Simulation summary

r2SCAN run on Ag8SiS6 in Pmn21, No. 31 finished: 4d orbital population per Ag atom (occupied states) = 9.8, Ag 4d-band center vs. VBM (occupied states) = -3.53 eV, 3p orbital population per Si atom (occupied states) = 2.2, 3p orbital population per S atom (occupied states) = 4.8, S 3p-band center vs. VBM (occupied states) = -3.28 eV
r2SCAN run on ScPt12Sn3 in P4/mmm finished: 5p orbital population per Sn atom (occupied states) = 2.5, barycentre of the filled part of the Sn 5p band referenced to the Fermi energy = -5.38 eV
r2SCAN run on TaKSi3O9 in P-6c2, No. 188 finished: 3p orbital population per K atom (occupied states) = 6.0, K 3p-band center vs. VBM (occupied states) = -11.04 eV, 5d orbital population per Ta atom (occupied states) = 2.3, Ta 5d-band center vs. VBM (occupied states) = -3.95 eV, 3p orbital population per Si atom (occupied states) = 0.9, Si 3p-band center vs. VBM (occupied states) = -4.47 eV
r2SCAN run on In2Rh7Ba3 in R-3m, No. 166 finished: 5p orbital population per In atom (occupied states) = 2.1, barycentre of the filled part of the In 5p band referenced to the Fermi energy = -2.97 eV
r2SCAN run on Ni3Sc5Y2 in Cmc21, No. 36 finished: 4d orbital population per Y atom (occupied states) = 2.2, barycentre of the filled part of the Y 4d band referenced to the Fermi energy = -1.62 eV, 3d orbital population per Sc atom (occupied states) = 1.8, barycentre of the filled part of the Sc 3d band referenced to the Fermi energy = -1.37 eV, 3d orbital population per Ni atom (occupied states) = 8.9, barycentre of the filled part of the Ni 3d band referenced to the Fermi energy = -2.16 eV
r2SCAN run on Ba2Zn4InSi3 in P-4m2 finished: 5p orbital population per Ba atom (occupied states) = 6.0, barycentre of the filled part of the Ba 5p band referenced to the Fermi energy = -13.38 eV, 3d orbital population per Zn atom (occupied states) = 10, barycentre of the filled part of the Zn 3d band referenced to the Fermi energy = -7.48 eV, 5s orbital population per In atom (occupied states) = 1.5, barycentre of the filled part of the In 5s band referenced to the Fermi energy = -5.41 eV
r2SCAN run on InPd9Sb2 in P4/mmm, No. 123 finished: 4d orbital population per Pd atom (occupied states) = 9.4, barycentre of the filled part of the Pd 4d band referenced to the Fermi energy = -3.05 eV, 5s orbital population per In atom (occupied states) = 1.2, barycentre of the filled part of the In 5s band referenced to the Fermi energy = -6.09 eV, 5p orbital population per In atom (occupied states) = 1.9, barycentre of the filled part of the In 5p band referenced to the Fermi energy = -3.98 eV
r2SCAN run on Cu2BaF8 in P-1, No. 2 finished: 5p orbital population per Ba atom (occupied states) = 6.0, Ba 5p-band center vs. VBM (occupied states) = -9.01 eV, 3d orbital population per Cu atom (occupied states) = 8.7, Cu 3d-band center vs. VBM (occupied states) = -3.61 eV, 2p orbital population per F atom (occupied states) = 5.7, F 2p-band center vs. VBM (occupied states) = -2.25 eV
r2SCAN run on ReY6O12 in R-3, No. 148 finished: 4d orbital population per Y atom (occupied states) = 1.2, Y 4d-band center vs. VBM (occupied states) = -4.06 eV, 5d orbital population per Re atom (occupied states) = 4.0, Re 5d-band center vs. VBM (occupied states) = -5.94 eV, 2p orbital population per O atom (occupied states) = 4.9, O 2p-band center vs. VBM (occupied states) = -3.67 eV
r2SCAN run on Zr3HfSe6 in C2/m, No. 12 finished: 5d orbital population per Hf atom (occupied states) = 2.9, 4d orbital population per Zr atom (occupied states) = 3.0, 4p orbital population per Se atom (occupied states) = 4.5, barycentre of the filled part of the Se 4p band referenced to the Fermi energy = -4.28 eV
r2SCAN+U run on β-BaV2P4O14 finished: 2p orbital population per O atom (occupied states) = 5.0, O 2p-band center vs. VBM (occupied states) = -4.65 eV
r2SCAN run on GaPtRuTi in I-4m2, No. 119 finished: 4s orbital population per Ga atom (occupied states) = 1.2, barycentre of the filled part of the Ga 4s band referenced to the Fermi energy = -7.66 eV, 4p orbital population per Ga atom (occupied states) = 2.4, barycentre of the filled part of the Ga 4p band referenced to the Fermi energy = -4.11 eV